Simulation summary

DFT (r2SCAN) gives orthorhombic BaSrHfZrO6 in Pmmm a calculated electronic band gap of 3.98 eV. DFT (r2SCAN) gives Sn2GeSeTe2 in P3m1 a conduction-band effective mass of 0.27 m0. DFT (r2SCAN) gives trigonal SrAl2Si2 in P-3m1 a DOS within ~0.4 eV of EF of 0.104 states/eV per atom. DFT (PBE) predicts that tetragonal Ti2CN in P4/mmm has a DOS within ~0.2 eV of EF of 0.309 states/eV per atom and an average Fermi velocity of 6.089 10⁵ m/s. DFT (PBE) gives rhombohedral InAlGa2O6 in R3 an energy of mixing ΔE_mix (reference states: InAl3O6 and InGa3O6, both in space group R3) of 1.424 meV atom⁻¹. PBE+D3(BJ) gives NbSSe in R3m a cell parameter a of 3.360 Å and a c of 18.12 Å. DFT (PBE) predicts that the (10-10) facet of hexagonal MgZnSe2 in P63mc (3.6-Å-thick slab) has an average nearest-neighbor distance ⟨dNN⟩ of 2.427 Å, a z_max − z_min of the slab's atomic positions of 2.440 Å and a shortest interatomic contact of 2.392 Å. DFT (LDA) gives the (100) facet of tetragonal SrScSi4 in I-4m2 (6.3-Å-thick slab) (remark: doubtful) a DOS within ~0.2 eV of EF of 0.444 states/eV per atom. vdW-DF-C09 gives a two-dimensional crystal of GeSb2STe3 (remark: doubtful) an ionization potential (IP) of 4.47 eV. HSEsol gives a two-dimensional crystal of Sb2Te3 an E_vac − E_CBM of 4.42 eV. DFT (PBE) gives the (11-20) facet of rhombohedral BiSb in R3m (11.2-Å-thick slab) a surface energy per unit area of 0.38 J/m². DFT (PBEsol) gives a mercury dopant on an indium site (Hg_In) in zinc-blende InP in F-43m (1 out of 16) (remark: doubtful) a ΔE_sub of 1.27 eV. DFT (LDA) gives a (110) film of Si2N2O (about 14 Å thick, with Sb for the outermost N) an E_vac − E_CBM of 4.51 eV. DFT (r2SCAN) gives a neutral missing aluminum atom (v_Al) (site 1 of 2) in orthorhombic Al4TaNb3O16 in Immm (24-atom cell, μi = μi(pure element)) a defect formation enthalpy ΔHf of 13.10 eV. DFT (r2SCAN) gives rhombohedral InVO3 in R32 a DOS within ~0.4 eV of EF of 0.196 states/eV per atom, a spin polarisation near the Fermi level of 99.30 % and a maximum spin magnetic moment on a single atom of 1.557 Bohr magnetons. DFT (PBEsol) gives neutral interstitial nickel (Ni_i) in rhombohedral CoNiSi4 in R-3m (supercell size: 24 atoms) a greatest distance moved by any host atom of 0.088 Å. DFT (PBEsol) gives a substitutional zinc impurity (Zn_Ag) in hcp Ag in P63/mmc (1 out of 36) a cell parameter a of 2.858 Å, a c of 4.699 Å, an average distance from the impurity site to the 12 nearest atoms of 2.839 Å and a relative change in volume per atom of -0.492 %. PET-OMat-S (machine-learned potential) predicts that Zr substituting for Hf in HfIr3 in Pm-3m (1 in 8) has a ΔE_sub of 0.22 eV. DFT (r2SCAN) gives the (110) facet of tetragonal BaWO4 in I41/amd (5.7-Å-thick slab) a surface energy per unit area of 0.43 J/m². PBE+D3 predicts that the (11-20) facet of rhombohedral ZnSiPAs in R3m (5.8-Å-thick slab) has an ionization potential (IP) of 5.01 eV. DFT (PBEsol) predicts that the (010) surface of FeNiB2 in Pmn21 (10.2 Å film) (remark: doubtful) has a surface energy per unit area of 2.82 J/m². SevenNet-l3i5 (machine-learned potential) predicts that a mercury dopant on a copper site (Hg_Cu) in chalcopyrite CuGaSe2 (1 out of 8) has a ΔE_sub of 0.57 eV. r²SCAN+rVV10 gives the (11-20) surface of PbSnSSe in R3m (8.5 Å film) a surface energy per unit area of 0.33 J/m². DFT (PBEsol) predicts that the (010) facet of monoclinic AuAl in P21/m (5.2-Å-thick slab) has a work function of 4.35 eV.